Computed values

## SrSnS2 (space group P21/c)
r2SCAN results
hole conductivity effective mass (directional harmonic mean): 0.238 m0

## Co3Ti3Ge2Si (space group P-62m, #189)
PBEsol results
V/N: 13.0 Å³ per atom

## Ba2AlTaO6 (space group P4/mmm), +2% biaxial strain in the (100) plane
LAK results
V/N: 13.5 Å³ per atom

## TaNbTe8 (space group P422)
PBEsol results
bulk modulus B_0: 39 GPa

## Cd4SSeTe2 (space group Pmm2, #25)
PBEsol results
remark: doubtful: it includes the strain energy of another functional's geometry
formation enthalpy: -0.30 eV/atom

## GeSiC2 (space group P-6m2), at 4 GPa
GFN1-xTB (tight binding) results
V/N: 15.1 Å³ per atom

## intermetallic FeCo (space group R-3m, #166)
PBEsol results
ω_p ∥ c: 5.719 eV
directionally averaged resistivity–mean free path product: 5.526 10⁻¹⁶ Ω m²
ab-plane ρ × λ: 5.097 10⁻¹⁶ Ω m²
ρλ along the c-axis: 6.645 10⁻¹⁶ Ω m²

## Cd2TeSe (space group P4mm, #99)
vdW-DF-cx results
remark: doubtful: it includes the strain energy of another functional's geometry
formation enthalpy: -0.33 eV/atom